Simulation summary

| formula | system | method | remark | transition level above valence band of 4H-SiC (+1/0) [eV] |
|---|---|---|---|---|
| near-interface C dangling bond with three Si back-bonds at SiO2 on both polar faces of 4H-SiC, in model 2 | d = 1.0 Å into 4H-SiC, interface 2: SiO2/C-face 4H-SiC(000-1) | TASK | one site in one model; one charge is only metastable; the same calculation in HSE06 failed its lab check | -0.38 |